TM predicts that a neutral Na vacancy in Na2HgBr4 in Cmmm (28-atom cell, from the pure elements) (remark: doubtful: it includes the strain energy of another functional's geometry) has a formation energy of 4.18 eV.

WC predicts that a neutral C vacancy (site 1 of 2) in Sc2C3N6 in C2/m (33-atom cell, from the pure elements) (remark: doubtful: it includes the strain energy of another functional's geometry) has a formation energy of 2.38 eV.

mBEEF predicts that a neutral Al monovacancy (V_{Al}) (9-fold site) in BaPtAl6 in P4/mmm (32 atoms per supercell, pure elements as reference) (remark: doubtful: it includes the strain energy of another functional's geometry) has a formation energy of 2.23 eV.

GGA-PBEsol gives a neutral Ga-on-Sc antisite (Ga_{Sc}) (site 1 of 3) in Mg2Sc3GaO8 in Cm (28 atoms per supercell, pure elements as reference) a formation energy of 5.06 eV.